Within r2SCAN+rVV10, ZrNS (P-3m1) is found to have a density of 4.82 g/cm³, an energy above competing phases of 206 meV/atom, a cohesive energy of 6.16 eV/atom and a states at Fermi level of 0.03 per eV per atom.
Within r2SCAN+U, chromium ferrite (Imma, No. 74) is found to have a density of 5.02 g/cm³ and an energy above competing phases of 12 meV/atom.